Formula, Symmetry, Case, Theory, Remark, Result
CaAsS3, R-3, -, PET-OMAD-S (machine-learned potential), doubtful: it includes the strain energy of another functional's geometry, formation energy from the elements -0.83 eV atom⁻¹
MoY₂Pb₃O₉, "P3̄m1, no. 164", -, evGW0@r²SCAN, -, computed minimum direct band gap 3.178 eV
C₄H₄GaI₃N₂, "P1̄, no. 2", -3.6% biaxial strain in the (010) plane, vdW-DF-C09, -, computed E_gap 1.96 eV
Al₃SbAs₂, "P3̄m1, no. 164", P3m1 order with 17% unlike pairs, TM, -, mean atomic volume 19.4 Å³/atom